Computed values

TaWMo4 in Cmmm (-3% biaxial strain in the (010) plane, other dimensions held) was studied in EAM (force field), where its strain energy equals 58.29 meV atom⁻¹ and its average in-plane stress (tensile positive) equals -20.31 GPa. Within PET-OMAD-S (machine-learned potential), Hg3SeTe2 in I-4m2 (-2.25% uniaxial strain along [100], other dimensions held) is found to have a strain energy of 3.434 meV atom⁻¹ and a tension-positive uniaxial stress of -1.523 GPa. Within PET-OMAD-S (machine-learned potential), WN2 in Fd-3m (under biaxial strain of +3.6% in the (001) plane) is found to have a strain energy of 17.46 meV atom⁻¹ and an average in-plane stress (tensile positive) of 3.079 GPa. NaIn3P2Te2 in P-4m2 (biaxially strained by -3% in the (001) plane, cell otherwise fixed) was studied in PBEsol, where its strain energy equals 16.28 meV atom⁻¹ and its average in-plane stress (tensile positive) equals -3.006 GPa. BeSe in P4/nmm (under uniaxial strain of +0.5% in the [100] direction) was studied in LDA, where its strain energy equals 0.144 meV atom⁻¹ and its tension-positive uniaxial stress equals 0.639 GPa. ordered Ga0.75Al0.25As0.5Sb0.5 in Pmm2 (under biaxial strain of +0.8% in the (100) plane) was studied in r²SCAN, where its strain energy equals 1.388 meV atom⁻¹ and its average in-plane stress (tensile positive) equals 1.066 GPa. KRbTl2O2 in Cm (-0.8% biaxial strain in the (010) plane) was studied in PBEsol+D3, where its strain energy equals 0.494 meV atom⁻¹ and its average in-plane stress (tensile positive) equals -0.439 GPa. ordered Sc0.5Al0.5N in Pmmn (ε = +3% along [100], all other strain components zero) was studied in BLYP, where its strain energy equals 12.72 meV atom⁻¹ and its tension-positive uniaxial stress equals 13.01 GPa. Within r²SCAN, wurtzite CdS (under biaxial strain of +1.5% in the (0001) plane) is found to have a strain energy of 2.927 meV atom⁻¹ and an average in-plane stress (tensile positive) of 1.367 GPa. Within GFN1-xTB (tight binding), ordered In0.25Al0.75P0.75As0.25 in Pmm2 (under biaxial strain of +0.75% in the (001) plane) is found to have a strain energy of 0.617 meV atom⁻¹ and an average in-plane stress (tensile positive) of 0.579 GPa. Within PET-OMAD-S (machine-learned potential), SiC in P3m1 (ε = +3% along [11-20], all other strain components zero) is found to have a strain energy of 13.19 meV atom⁻¹ and a tension-positive uniaxial stress of 13.27 GPa. Within PBEsol, MgAl2TiO6 in R3 (-3.6% uniaxial strain along [0001]) is found to have a strain energy of 11.34 meV atom⁻¹ and a tension-positive uniaxial stress of -10.75 GPa. Ta2Co in I4/mcm (under biaxial strain of -2% in the (001) plane) was studied in PET-OMAD-S (machine-learned potential), where its strain energy equals 13.33 meV atom⁻¹ and its average in-plane stress (tensile positive) equals -7.279 GPa. Within WC, Ruddlesden-Popper Ba2ZrO4 in I4/mmm (-1% uniaxial strain along [100]) is found to have a strain energy of 1.144 meV atom⁻¹ and a tension-positive uniaxial stress of -2.134 GPa. Ga4Al3P3Sb4 in R3m (shear strain of +6.75% between the [0001] and [1-100] directions) was studied in LDA, where its strain energy equals 12.29 meV atom⁻¹ and its σ_shear equals 2.430 GPa. In4Al3As2Sb5 in R3m (ε = +3% along [0001], all other strain components zero) was studied in MACE-MPA-0 (machine-learned potential), where its strain energy equals 7.203 meV atom⁻¹ and its tension-positive uniaxial stress equals 2.366 GPa. MgSe in R3m (-0.8% uniaxial strain along [1-100]) was studied in r²SCAN, where its strain energy equals 0.304 meV atom⁻¹ and its tension-positive uniaxial stress equals -0.392 GPa. LiZrRhSn in F-43m (under biaxial strain of -1.5% in the (001) plane) was studied in SevenNet-l3i5 (machine-learned potential), where its strain energy equals 1.021 meV atom⁻¹ and its average in-plane stress (tensile positive) equals -0.609 GPa. LaScIn2O6 in R-3 (-0.8% uniaxial strain along [11-20]) was studied in SevenNet-l3i5+D3(BJ) (machine-learned potential), where its strain energy equals 0.483 meV atom⁻¹ and its tension-positive uniaxial stress equals -1.268 GPa. Within LDA, Rb2TeO2F4 in I4/m (under uniaxial strain of -1.6% in the [001] direction) is found to have a strain energy of 1.395 meV atom⁻¹ and a tension-positive uniaxial stress of -0.294 GPa. KClF6 in R-3 (under uniaxial strain of +0.75% in the [11-20] direction) was studied in SevenNet-l3i5 (machine-learned potential) (remark: doubtful), where its strain energy equals 0.056 meV atom⁻¹ and its tension-positive uniaxial stress equals 0.155 GPa. ordered Mg0.25Hg0.25Zn0.5Se in P-4m2 (under biaxial strain of -3% in the (001) plane) was studied in PBEsol+D3(BJ), where its strain energy equals 8.146 meV atom⁻¹ and its average in-plane stress (tensile positive) equals -1.854 GPa. Within CHGNet 0.3.0 (machine-learned potential), TeSe3O12 in P2 (shear strain of +1.5% between the [001] and [010] directions) is found to have a strain energy of 0.287 meV atom⁻¹ and a σ_shear of 0.534 GPa. Within r²SCAN, LiIrSe2 in R-3m (under biaxial strain of -3% in the (11-20) plane) is found to have a strain energy of 13.03 meV atom⁻¹ and an average in-plane stress (tensile positive) of -3.904 GPa. Within LDA, alpha-PbO2-type SnO2 in Pbcn (+2.4% biaxial strain in the (001) plane) is found to have a strain energy of 12.80 meV atom⁻¹ and an average in-plane stress (tensile positive) of 7.148 GPa. ordered Ba0.5Ca0.5AgAs in P-3m1 (under biaxial strain of -2% in the (11-20) plane) was studied in PET-MAD-S 1.6 (machine-learned potential), where its strain energy equals 6.635 meV atom⁻¹ and its average in-plane stress (tensile positive) equals -2.183 GPa. Within vdW-DF-C09, BaS3 in P-42_1m (biaxially strained by +1.5% in the (001) plane, cell otherwise fixed) is found to have a strain energy of 3.569 meV atom⁻¹ and an average in-plane stress (tensile positive) of 1.545 GPa. Within r²SCAN, InGa5As6 in P31m (ε = +3% along [11-20], all other strain components zero) is found to have a strain energy of 8.365 meV atom⁻¹ and a tension-positive uniaxial stress of 3.691 GPa. CdP2 in Pna21 (+1.2% biaxial strain in the (001) plane) was studied in r²SCAN, where its strain energy equals 2.109 meV atom⁻¹ and its average in-plane stress (tensile positive) equals 1.191 GPa. Within BEEF-vdW, stannite-type Cu2CdSnS4 (under uniaxial strain of +2.4% in the [001] direction) is found to have a strain energy of 1.479 meV atom⁻¹ and a tension-positive uniaxial stress of 0.949 GPa. Within PET-OMat-S (machine-learned potential), CaBeF4 in I4_1/a (shear strain of +1.8% between the [110] and [001] directions) is found to have a strain energy of 0.451 meV atom⁻¹ and a σ_shear of 0.725 GPa. Within PBEsol, ZnSiN2 in I-42d (under biaxial strain of -1% in the (001) plane) is found to have a strain energy of 2.031 meV atom⁻¹ and an average in-plane stress (tensile positive) of -2.885 GPa.